First-principles data

[LDA] tetragonal SiS2 in I-42d: calculated Eg (direct) = 2.479 eV
[PBEsol] cubic Ba2TiPbO6 in Fm-3m, no. 225: Poisson's ratio (Voigt–Reuss–Hill average) = 0.258, longitudinal sound speed in the polycrystalline material = 5.925 km s⁻¹, aggregate shear-wave velocity VS = 3.384 km s⁻¹, θD from the mean sound velocity = 465.1 K
[HISS] tetragonal CuIn2BiSe2 in I-4m2, no. 119: atomic volume = 28.5 A^3/atom
[PET-OMAD-S (machine-learned potential)] tetragonal Mg5Ti3 in I4/mmm, no. 139 (remark: without LO-TO splitting): highest optical phonon frequency at Γ = 297 cm⁻¹
[BLYP] Li2CaOTe in P4/mmm: atomic volume = 18.2 A^3/atom
[MACE-MPA-0 (machine-learned potential)] RbCd2BO3BrCl in R3: formation energy from the elements = -1.78 eV per atom
[r²SCAN] MgCd3STe3 in Pm: electron band mass = 0.15 m_0
[HSE06] ZrPt4Sn in F-43m (remark: without LO-TO splitting): highest optical phonon frequency at Γ = 270 cm⁻¹